[PBEsol ΔSCF on r2SCAN+rVV10 geometries] bare Co(0001) slab, Br atom (bonded to 3 Co of the surface; one of 3 alike) of reacted SiBr4 (split into BrSi (on Co) and 3 × Br (on Co)), 1.19 nm⁻² coverage (remark: not checked against measurements; other products may be lower): Br 3d5/2 binding energy shift relative to Br bonded to Si in gas-phase SiBr4 (work function of the adsorbate-free surface added) = -2.43 eV
[PBEsol ΔSCF on r2SCAN+rVV10 geometries] Ir(111) slab with a p(2×2) array of O adatoms in threefold fcc positions (¼ monolayer), Br atom (bonded to Ti) of intact adsorbed TiBr4, 0.98 nm⁻² coverage (remark: not checked against measurements; at best metastable, as a reacted form is lower; a bond of the surface opens): Br 3d5/2 binding energy shift relative to Br bonded to Ti in gas-phase TiBr4 (work function of the adsorbate-free surface added) = -1.86 eV